Computed values

At the r²SCAN level, RhGa₃ (space group P4₂/mnm) shows a calculated band gap of 0.00 eV.
According to HSE06, Y2MnIr4P3 (space group P-4m2) has a calculated band gap of 0.00 eV.
At the HSE06 level, BaAu₅In (space group R3̄m) shows a calculated band gap of 0.00 eV.
According to r²SCAN, RbLaGe(CN₂)₄ (space group I4̄) has a calculated band gap of 4.08 eV.
At the r²SCAN level, Sc7Cu2Se2 (space group Imm2) shows a calculated band gap of 0.00 eV.
At the r²SCAN level, AuBe5 (space group F-43m) shows a calculated band gap of 0.00 eV.
According to HSE06, GeS (space group I4/m) has a calculated band gap of 1.87 eV. Measurements on GeS (orthorhombic) find a band gap of 1.6 eV (indirect).
At the HSE06 level, C₈H₅F (space group P2₁) shows a calculated band gap of 4.52 eV.
According to HSE06, Tl₃Sc₂US₆ (space group C2/m) has a calculated band gap of 0.93 eV.
At the HSE06 level, Tl₂Cr₂USe₆ (space group C2/m) shows a calculated band gap of 0.99 eV.
According to HSE06, HfS₃ (space group P2₁/m) has a calculated band gap of 1.97 eV. When HfS3 (P21/m) is measured, the optical gap is 1.95 eV (ZrSe3 type, diffuse reflectance spectroscopy).
At the HSE06 level, Gd₃YFe₄O₁₂ (space group Pm) shows a calculated band gap of 3.64 eV.
According to r²SCAN, Sc₆Co₂Ni (space group Immm) has a calculated band gap of 0.00 eV.
At the HSE06 level, BaNpMoO₆ (space group P312) shows a calculated band gap of 2.37 eV.
According to HSE06, Rb₂LiPuF₆ (space group Fm3̄m) has a calculated band gap of 4.05 eV.
At the HSE06 level, SiSeS (space group Cmmm) shows a calculated band gap of 3.04 eV.